Calculated properties

Formula	Space group	Case	Theory	Calculated smallest direct gap [eV]
Li12As2BiP	Imm2	uniaxial strain ε = -3.6% along [010]	PBE0-1/3	3.059
Ga2CS	P-4m2	-	rVV10	1.689